Simulation summary

formula; system; method; remark; result
IrHF5* → IrF5* + H* on Al/Ir-terminated IrAl(110); -; r2SCAN+rVV10//rev-vdW-DF2; the same calculation in rev-vdW-DF2 missed its lab check; ETS − EIS, with the adsorbed reactant as initial state 0.03 eV
SiBr2CH3 on Si-terminated C54-TiSi2(111); -; rev-vdW-DF2; this method missed its lab check; energy of formation from CH4(g), SiH4(g), HBr(g) and H2(g) -2.30 eV
amorphous In-Ga-O with In:Ga = 1:1; "In atom (neighbours O at 2.06, 2.11, 2.12, 2.28 and 2.37 Å; nearest metal In at 3.20 Å; 2.33 Å from the defect) at an O vacancy (charge +1; the missing O was bonded to 2 In and 1 Ga; nearest metals In at 2.1 Å, In at 2.3 Å, Ga at 3.3 Å, In at 3.4 Å and In at 3.6 Å)"; HSE06 on r2SCAN geometries; "a learned potential made the glass; it may ionize in a larger cell; this form is never the stable one in HSE06"; "s-orbital spin population in the atom's PAW sphere 0.018 electrons; p-orbital spin population in the atom's PAW sphere 0.006 electrons; d-projected spin population within the atomic PAW sphere 0.002 electrons"
Si; silicon interstitial neighboring substitutional indium, charge 0, spin 1/2, about Cs symmetry, nucleus: Si with 4 Si at 2.35 to 2.37 Å, 2.8 Å from the atom with the most spin; PBEsol on HSE06 geometries; "probably depends on the cell's size; the isotropic part lacks core polarization"; "²⁹Si isotropic hf coupling (Axx + Ayy + Azz)/3 -78.9 MHz; A_dip(²⁹Si) (A∥ = A_iso + 2A_dip) -0.01 MHz"
elementary step CH2CC* + O* → CHCC* + OH* on Mo(111); -; RPBE//rev-vdW-DF2; -; activation energy relative to the separately adsorbed reactants 1.19 eV
V_O–S complex near the a-SiO2/a-InGaZnO4 interface; 1.3 Å into the amorphous InGaZnO4 from interface 1; HSE06 hybrid DFT; "one site in one model; a lower structure may be missing; includes a wider rearrangement of the stack; not checked against measurements"; "passivation reaction energy (negative if exothermic) exchanging atoms with orthorhombic S8 (Fermi level at mid-gap of amorphous InGaZnO4) -0.04 eV; passivation reaction energy ΔE (reactant H2S, product H2, negative if exothermic), EF at amorphous InGaZnO4 midgap 0.38 eV"
HCl on the pristine TiO2-terminated (001) surface of tetragonal SrTiO3; coverage 0.83 per nm², intact; rev-vdW-DF2//r2SCAN+rVV10; "not checked against measurements; the real surface's reconstruction is left out; at best metastable, as a reacted form is lower in r2SCAN+rVV10"; binding energy to the surface (negative if bound) -0.16 eV
Ti-substituted GaN in the zinc blende structure, 12.5% of cation sites, charge-balanced by empty cation sites (4.17% of cation sites); stress-free, one quasi-random Ga40Ti6N48 cell; HSE06 on r2SCAN+rVV10 geometries; not checked against measurements; "ΔEv relative to wurtzite (anion alignment) 0.03 eV; ΔCBM vs. wurtzite, anion alignment -0.15 eV"
a-InGaZnO4 (cooling rate 3 K/ps); Zn atom (bonded to 4 O at 1.88 to 2.02 Å), defect-free, quenched sample 4; r2SCAN meta-GGA; "such values missed their lab check; a learned potential made the glass"; "⁶⁷Zn C_Q -19.4 MHz; EFG asymmetry parameter η 0.55"
clean ruthenium (0001) surface; "HfCl4 adsorbed on a full inhibitor layer of methanesulfonic acid (bound by MeSO3H → CH3SO3* + ½ H2; 5.7 per nm²), less one molecule per cell,, 1.57 nm² cell, gas at 10 Pa"; transition-state theory on optB88-vdW//r2SCAN+rVV10; "not checked against measurements; a better pose may have been missed; the inhibitors move aside, over an unknown barrier; with estimated vibrations"; log10 of the fractional coverage of physisorbed or chemisorbed intact molecules in equilibrium with the gas at 250 °C, not counting reactions 0.0
dissociative electron ionisation of an isolated Ge(SiH3)3 molecule into Ge(SiH3)2⁺, neutral SiH3 and 2 outgoing electrons; -; CCSD(T)//ωB97X-D3(BJ); not checked against measurements; Eth (thermochemical, 0 K) 10.22 eV
monoclinic (P21/c) ZrO2 with La on 6.25% of the cation sites, Al on 6.25% of the cation sites and compensating vacancies on 3.12% of the O sites; stress-free, one quasi-random Zr28La2Al2O62 cell; DFT (PBEsol); -; "average clamped static dielectric constant 21.3; smallest principal static relative permittivity, strain-clamped 18.4; intermediate principal value of the clamped static dielectric tensor 21.6; highest principal static k value at fixed strain 24.0"